Calculated properties

Calculations on RbK2TlCl4 (P2/m, monoclinic) with r²SCAN yield a static dielectric constant κ of 7.8.